{"formula": "MgZnSe2", "sg": "P-4m2", "case": "Ru on Mg's site, an ordered alloy", "xc": "r2SCAN+rVV10", "nearest-neighbor Ru-Se distance (charge state -1) [angstrom]": 2.55, "ruthenium displacement from the lattice site in the -1 charge state [angstrom]": 0.01}